First-principles data

r2SCAN+rVV10 run on perovskite-structured YAlO3, Pnma, fully optimized at zero pressure (remark: not checked against measurements) finished: shortest pseudocubic lattice constant = 3.681 Å, middle pseudocubic lattice constant = 3.705 Å, longest pseudocubic lattice constant = 3.705 Å, formula unit volume Vfu = 50.53 Å^3, maximum displacement d_max from ideal sites = 0.45 Å